First-principles data

1. CrH6Li3 (No. 12): HSE06 hybrid DFT (remark: doubtful: it includes the strain energy of another functional's geometry) formation enthalpy -0.30 eV atom⁻¹
2. AlLaO5Ti (No. 15), biaxial ε_∥ = -1.5%, (001) plane: HSE06 hybrid DFT lattice constant a 6.743 Å, lattice parameter b 8.807 Å, cell length c 7.134 Å, calculated density 4.981 g/cm^3, mean NN distance 1.871 Å, shortest La–X distance (X in the first shell) 2.290 Å